DFT results

r²SCAN run on ScNbN2 in R-3m finished: crystallographic density Dx = 6.32 g/cm³, cohesive energy = 6.74 eV/atom, density of states at the Fermi energy = 0.36 per eV per atom